Q: What does LDA on r2SCAN+rVV10 geometries give for a substrate-free HfO₂ film 6 cation layers thick, cut parallel to the (100) plane of the antipolar Pbca crystal (Miller indices referred to a 10.0 × 5.2 × 5.0 Å cell, 2 NH₃ adsorbed per 26 Å² surface cell on each side) (remark: not checked against measurements; the bare film is only metastable)?
A: The energy change from the bare film (per NH3 taken up, negative if favorable) is -1.724 eV.